r2SCAN on HSE06 geometries run on rutile titanium dioxide [P42/mnm], Mg incorporated on the Ti sublattice, charge -1, spin 1/2, about Cs symmetry, nucleus: Ti with 6 O at 1.91 to 2.02 Å, 4.54 Å from the atom with the most spin, mean of 2 alike (remark: this charge is never the stable one; in a test radical the isotropic part was over 25% off the all-electron value) finished: isotropic part of the ⁴⁷Ti hyperfine tensor = -0.25 MHz, A_dip(⁴⁷Ti) (A∥ = A_iso + 2A_dip) = -0.19 MHz